parallel-aligned InSe homobilayer halfway along the AbbA BccB to AbbA CaaC switching pathway, planes listed from the bottom, A/B/C for anions, vertical displacement field given as D/ε0, positive values point upward, atomic coordinates frozen by r²SCAN+rVV10 (remark: not checked against measurements) → energy relative to AbbA BccB stacking at -2 V/nm 18.78 meV per unit cell, energy relative to AbbA BccB stacking at -1 V/nm 18.83 meV per unit cell, energy relative to AbbA BccB stacking at -0.4 V/nm 18.84 meV per unit cell, energy relative to AbbA BccB stacking at 0 V/nm 18.84 meV per unit cell, energy relative to AbbA BccB stacking at 0.4 V/nm 18.83 meV per unit cell, energy relative to AbbA BccB stacking at 1 V/nm 18.81 meV per unit cell
parallel-aligned GaS homobilayer halfway along the AbbA BccB to AbbA CaaC switching pathway, planes listed from the bottom, A/B/C for anions, vertical displacement field given as D/ε0, positive values point upward, atomic coordinates frozen by r²SCAN+rVV10 (remark: not checked against measurements) → energy relative to AbbA BccB stacking at -2 V/nm 13.33 meV per unit cell, energy relative to AbbA BccB stacking at -1 V/nm 13.29 meV per unit cell, energy relative to AbbA BccB stacking at -0.4 V/nm 13.25 meV per unit cell, energy relative to AbbA BccB stacking at 0 V/nm 13.23 meV per unit cell, energy relative to AbbA BccB stacking at 0.4 V/nm 13.20 meV per unit cell, energy relative to AbbA BccB stacking at 1 V/nm 13.16 meV per unit cell